CsZn₂InCl₈ (#148) by r2SCAN+rVV10 → effective mass of electrons 0.77 m_0
BaVN2 (Cmce) by DFT (r2SCAN) → effective mass of electrons 2.60 m_0
Gd₂GeBr₂ (#164) by r2SCAN+rVV10 → effective mass of electrons 0.39 m_0
MgHgSi₂P₄ (#82) by DFT (r2SCAN) → effective mass of electrons 0.35 m_0
Cs2MgH4 (I4/mmm) by DFT (r2SCAN) → effective mass of electrons 0.46 m_0
CuV₅O₁₂ (#5) by r2SCAN+U → effective mass of electrons 2.60 m_0
KNa₂TlCl₄ (#10) by r2SCAN+rVV10 → effective mass of electrons 0.81 m_0
Cs₂MgGeTe₄ (#121) by r2SCAN+rVV10 → effective mass of electrons 0.51 m_0
Fr₂TlGaCl₆ (#225) by r2SCAN+rVV10 → effective mass of electrons 0.40 m_0
RbTl(HF₂)₂ (#97) by DFT (r2SCAN) → effective mass of electrons 1.30 m_0
Pr₂(HPO₃)₃·H₂O (#14) by DFT (r2SCAN) → effective mass of electrons 9.20 m_0
K₂TlSc₃F₁₂ (#166) by DFT (r2SCAN) → effective mass of electrons 7.70 m_0
Mn4OF6 (P42/nmc) by r2SCAN+U → effective mass of electrons 0.50 m_0
Gd₆TcO₁₂ (#148) by DFT (r2SCAN) → effective mass of electrons 6.10 m_0
CaTiSeO₆ (#163) by DFT (r2SCAN) → effective mass of electrons 1.20 m_0
Ba₂Hf₃O₈ (#12) by DFT (r2SCAN) → effective mass of electrons 0.87 m_0
Ca₆VO₈ (#139) by r2SCAN+U → effective mass of electrons 5.50 m_0
C13H9CdNO4 (C2/c) by r2SCAN+rVV10 → effective mass of electrons 13.00 m_0
Pb₂MgTeO₈ (#65) by DFT (r2SCAN) → effective mass of electrons 0.20 m_0
LiAgInF₅ (#15) by DFT (r2SCAN) → effective mass of electrons 0.59 m_0
Rb₂Co₂PdS₄ (#12) by DFT (r2SCAN) → effective mass of electrons 2.00 m_0
Cs₂SrZn₂S₄ (#12) by r2SCAN+rVV10 → effective mass of electrons 0.33 m_0
BaSn₃S₄ (#6) by r2SCAN+rVV10 → effective mass of electrons 0.37 m_0
Mn₂GeCl₆ (#12) by r2SCAN+U+rVV10 → effective mass of electrons 2.50 m_0
K2Mg2Se2S (C2/m) by r2SCAN+rVV10 → effective mass of electrons 0.29 m_0
Sr₆Ga₂RuO₁₂ (#12) by DFT (r2SCAN) → effective mass of electrons 6.80 m_0
Sr₂Ca₂Bi₂S (#139) by r2SCAN+rVV10 → effective mass of electrons 0.29 m_0
KAsO3 (P-1) by DFT (r2SCAN) → effective mass of electrons 0.64 m_0
RbPbIF₂ (#63) by DFT (r2SCAN) → effective mass of electrons 0.82 m_0
BaNiRu₂O₈ (#12) by r2SCAN+U → effective mass of electrons 4.00 m_0
MgFe₂(PO₄)₂ (#15) by r2SCAN+U → effective mass of electrons 8.20 m_0
TlOsTaO6 (Cm) by DFT (r2SCAN) → effective mass of electrons 6.00 m_0